At the DFT-r2SCAN level, AgLaF4 in P4/mmm shows an energy of formation of -3.36 eV/atom.

According to RPA@r2SCAN, FeB2 (iron diboride) in Pmmn, #59 (remark: doubtful: it includes the strain energy of another functional's geometry) has an energy of formation of -0.15 eV/atom.

According to PET-OMAD-S (machine-learned potential), Al5NP4 in I-4, #82 has an elastic constant C44 of 66.83 GPa, a Poisson's ratio (Hill average) of 0.284, a Vickers hardness (empirical estimate) of 7.489 GPa, a longitudinal speed of sound in a polycrystal of 8.055 km/s, a transverse speed of sound in a polycrystal of 4.423 km/s and an elastic Debye temperature of 561.5 K.

According to WC, KMgBO3 in C2/c, #15 has a calculated band gap of 4.27 eV.